MgPb3S2Se2 (R-3m), (10-10) face, d_slab = 3.6 Å by AM05 (remark: doubtful: it includes the strain energy of another functional's geometry) → surface energy per unit area 0.5 J m-2
Pb2HfSnO6 (R3), Ga_Pb (site 1 of 2), 1/6 substitution by DFT-r2SCAN → unit-cell parameter a 5.797 angstrom, length of lattice vector c 14.27 angstrom, avg. dopant–NN distance (6 neighbors) 2.491 angstrom, relative change in mean atomic volume -0.130 %
orthorhombic Cu2GeSe3 (Imm2), Sn substituting for Se (next to 2 Cu and 2 Ge), 1 in 15 by BEEF-vdW → DOS within ~0.4 eV of E_F 0.237 states/eV per atom
SrZn3Ga9 (P-1), neutral V_Ga (6-fold site), supercell size: 26 atoms, reference: pure elements by DFT-HSE06 (remark: doubtful: it includes the strain energy of another functional's geometry) → formation enthalpy 0.2 eV
KEuPdO3 (C2/m) by PBE0-1/3 → calculated largest spacing between adjacent energy levels near the Fermi level 4.049 eV, calculated energy separation between the highest filled and lowest empty states 4.049 eV, maximum local spin moment 5.965 μ_B
MgAg2SiTe2S2 (C2) by PET-MAD-S 1.6+D3(BJ) (machine-learned potential) → cell volume per atom 25 Å3/atom
orthorhombic BeSiN2 (Pna21), Pb substituting for Si, 1 in 16 by DFT-PBEsol (remark: doubtful: the cell isn't fully relaxed) → calculated largest spacing between adjacent energy levels near the Fermi level 3.667 eV, calculated energy separation between the highest filled and lowest empty states 3.667 eV
Ba2Sr6Ca (C2/m), (100) face, d_slab = 12.5 Å by MACE-MPA-0 (machine-learned potential) → surface energy per unit area 0.3 J m-2
ordered Hf0.5Ti0.5PdGe2 (P4mm) by vdW-DF2 → calculated band gap 0.0 eV
ordered FrBr0.4I0.6 (C2/m), (110) face, d_slab = 10.1 Å by DFT-HSE06 → calculated band gap 4.2 eV
KGeNO (Pca21) by DFT-HSE06 → calculated direct band gap 4.469 eV
LiBaP (P63/mmc), neutral F_i, 24-atom host supercell by DFT-HSE06 → calculated largest spacing between adjacent energy levels near the Fermi level 1.330 eV, calculated energy separation between the highest filled and lowest empty states 0.125 eV, net spin magnetisation per cell 1 μ_B, maximum local spin moment 0.294 μ_B
LiCu2Si (Fm-3m) by DFT-PBEsol → DOS within ~0.4 eV of E_F 0.213 states/eV per atom
BaAu2GaAl (P4/nmm), (100) face, d_slab = 9.2 Å by r²SCAN+SOC → DOS within ~0.2 eV of E_F 0.632 states/eV per atom
SrMg2Au4Al (R-3m), neutral Al_Au (13-fold site), supercell size: 32 atoms, reference: pure elements by DFT-PBEsol → formation enthalpy 0.9 eV
TiMo4 (R-3m), (0001) face, d_slab = 18.1 Å by PET-OMAD-S (machine-learned potential) → surface energy per unit area 3.0 J m-2
W3SnS4Se4 (Pm), As_S (site 1 of 4), 1/8 substitution by DFT-r2SCAN → DOS within ~0.4 eV of E_F 0.331 states/eV per atom
MoPt (P4/mmm), (101) surface, 6.8 Å film by r²SCAN+SOC → DOS within ~0.2 eV of E_F 1.068 states/eV per atom
Y3Au2Al7 (R-3m), Li_Au, x_Li = 25% by DFT-PBEsol → DOS within ~0.4 eV of E_F 0.385 states/eV per atom
ordered BiSbSe1.5Te1.5 (C2/m), neutral Se_i, 30-atom host supercell by HSE06+D3(BJ) → calculated largest spacing between adjacent energy levels near the Fermi level 0.622 eV, calculated energy separation between the highest filled and lowest empty states 0.622 eV
RuRh7Pt4 (P-3m1), Au_Rh (site 4 of 4), x_Au = 14.3% by WC → DOS within ~0.4 eV of E_F 1.381 states/eV per atom
CsUAuTe3 (Cmcm) by DFT-PBEsol → DOS within ~0.4 eV of E_F 1.059 states/eV per atom, spin polarization near the Fermi level 98.96 %, maximum local spin moment 2.037 μ_B
ordered In0.375Ga0.625P (Amm2), neutral V_P (site 2 of 5), 32-atom host supercell by HISS (remark: doubtful: the moment doesn't fit the electron count, so bands are partly filled on this k-mesh) → calculated largest spacing between adjacent energy levels near the Fermi level 0.956 eV, calculated energy separation between the highest filled and lowest empty states 0.000 eV, net spin magnetisation per cell 0.751 μ_B, maximum local spin moment 0.088 μ_B
MgSnIn4Se8 (R3m), neutral Sn_Se (next to 3 In and 1 Mg), 28-atom host supercell by rev-vdW-DF2 → DOS within ~0.4 eV of E_F 0.284 states/eV per atom
trivanadium tetrasulfide (V3S4) (P63/m), Mn_V, 1/12 substitution by DFT-r2SCAN (remark: doubtful: the cells may be in different spin or electronic states, so their differences needn't come from the stated change) → unit-cell parameter a 9.180 angstrom, length of lattice vector c 3.536 angstrom, avg. dopant–NN distance (8 neighbors) 2.655 angstrom, relative change in mean atomic volume 12.47 %
PtIn2 (I4/mcm), (101) face, d_slab = 10.6 Å by HSEsol+SOC (remark: doubtful: it includes the strain energy of another functional's geometry) → surface energy per unit area 1.0 J m-2
FeCo4Ni8 (C2/m) by DFT-PBEsol → cell volume per atom 10 Å3/atom
RuRh3 (Pm-3m) by DFT-HSE06 (remark: doubtful: it includes the strain energy of another functional's geometry) → formation energy from the elements 0.1 eV atom⁻¹
Ba3MgAg2 (P4/mmm), (110) face, d_slab = 11.4 Å by r²SCAN+SOC (remark: doubtful: it includes the strain energy of another functional's geometry) → surface energy per unit area 0.4 J m-2
InSeO3F (P21/m), H_O (2-fold site), 1/12 substitution by r²SCAN+D3(BJ)-ATM → net spin magnetisation per cell 1 μ_B, maximum local spin moment 0.196 μ_B
Zr3FeCu (C2/m), (100) face, d_slab = 15.7 Å by optPBE-vdW → DOS within ~0.2 eV of E_F 1.035 states/eV per atom
Fe2Pt5Pd5 (C2/m) by DFT-r2SCAN → DOS within ~0.4 eV of E_F 0.784 states/eV per atom, spin polarization near the Fermi level -17.63 %, maximum local spin moment 3.556 μ_B